DFT results

[LAK on r2SCAN geometries] amorphous form of InGaZnO₄, O atom (bonded to 2 In and 2 Zn; 3.42 Å from the defect) at interstitial H (charge -1; as H on metal; nearest metals Ga at 1.6 Å, Ga at 2.1 Å, Zn at 3.3 Å, In at 3.3 Å and Ga at 3.3 Å) (remark: such values missed their lab check; a learned potential made the glass; usually not the lowest form at this charge): C_Q(¹⁷O) = -3.22 MHz